a 4-atom In cluster on β-Si3N4(10-10) with 4.5 NH2 and 4.5 NH per nm² (lowest flat-lying form) was studied in r²SCAN+rVV10, where its shortest In-In distance within the cluster equals 2.81 Å, its shortest distance to a surface N atom equals 2.33 Å, its net Bader charge on the cluster equals 0.02 e, its net Hirshfeld spin moment on the cluster equals 0.0 μB and its adhesion energy against the free cluster frozen in this shape (positive if bound) equals 2.12 eV.